Computed values

crystal  symmetry  case  theory  average nearest-neighbor outward relaxation at the defect site [Å]  maximum atomic displacement in the host lattice [Å]
SrCaBr4  #166  neutral Ca vacancy defect, 24-atom cell  DFT-PBE  0.135  0.147